First-principles data

- Ga7P6Sb in R3m, neutral Ga vacancy (site 6 of 7), 42-atom cell, from the pure elements: PET-OMat-S (machine-learned potential) formation energy 3.65 eV
- MoVS3Se in Pmm2, Bi substituting for S (site 2 of 3), 1 in 12: r²SCAN+D3(BJ) lattice constant a 3.195 Å, lattice constant b 12.50 Å, lattice constant c 5.538 Å, mean distance from the doped site to its 3 nearest neighbours 2.968 Å, change in volume per atom 2.000 %